compound; functional; energy relative to the I-4m2 phase [meV per atom]
zinc-blende Sn0.5Ge0.5; r2SCAN meta-GGA; -247.1